First-principles data

r2SCAN+rVV10//rev-vdW-DF2 run on the reaction NH3* → NH2* + H* on Ru(0001) precovered with 1.3 dmpd per nm², 1.59 nm² cell, dmpd: 2,4-dimethylpentadienyl (remark: the same calculation in rev-vdW-DF2 missed its lab check on clean surfaces' barriers; the clean surface's cell may differ in width) finished: difference in gas-referenced transition-state energy between the covered and clean surfaces (covered − clean) = 0.22 eV
optB88-vdW//rev-vdW-DF2 run on the reaction MoH2Cp2* + H* → MoHCp2* + H2* on Mo(110) precovered with 11.4 H per nm², 1.75 nm² cell (remark: the same calculation in rev-vdW-DF2 missed its lab check on clean surfaces' barriers; the barrier may be far too high, as the path may not begin at the reactant's lowest pose; the clean surface's value is doubtful; the clean surface's cell may differ in width) finished: difference in gas-referenced transition-state energy between the covered and clean surfaces (covered − clean) = 1.07 eV